{"formula": "HfZr2SnSe8", "sg": "C2/m", "xc": "LDA", "calculated bandgap energy [eV]": 0.00}
{"formula": "CuCdHf2O6", "sg": "R3", "xc": "revPBE", "calculated bandgap energy [eV]": 0.00}
{"formula": "α-LiGaO2", "sg": "R-3m", "case": "(11-20) surface, 8.7 Å film", "experiment": "bulk LiGaO2 (orthorhombic, Pna21): band gap = 5.6 eV", "xc": "HSE06@PBE", "calculated bandgap energy [eV]": 4.41}
{"formula": "GaIn₄AlSe₆", "case": "free-standing 2D crystal", "xc": "HSE03", "calculated bandgap energy [eV]": 2.11}